Simulation summary

| Compound | Symmetry | Case | Functional | Remark | Result |
|---|---|---|---|---|---|
| YTaSb | No. 129 | - | PBEsol | - | volume 22.5 Å³/atom |
| In₅GaP₄Sb₂ | No. 21 | [010] axis strained uniaxially by +0.5% | MS2 | - | theoretical smallest direct gap 0.269 eV |
| TiPd₂O₆ | No. 162 | - | AM05+U | doubtful | hole mass (harmonic mean over directions) 2.164 m_e |
| Ag2HgZrS2TeSe | P1 | - | HSE06 | - | energy of formation -0.62 eV/atom |
| LiTlS | No. 156 | applied [0001]–[11̄00] shear of +3.38% | r2SCAN | without LO-TO splitting | top optical phonon 374 cm-1 |
| PtPbBiO6 | P312 | - | BLYP | - | volume 15.8 Å³/atom |
| La₄ZnIn | No. 123 | - | PET-MAD-S 1.6 (machine-learned potential) | - | elastic constant C44 21.77 GPa; Poisson's ratio (Hill average) 0.314; longitudinal speed of sound in a polycrystal 2.313 km/s; transverse speed of sound in a polycrystal 1.204 km/s; elastic Debye temperature 127.3 K |
| AuAlS2 | R-3m | - | mTASK | doubtful | mean electron mass 0.37 m_e |